DFT results

r2SCAN+U predicts that the (0001) surface of NiAs2O6 in P-31m (ending in half a plane of Ni over 3 O) has a moment within spheres of topmost atoms (Ni) of 1.61 μB.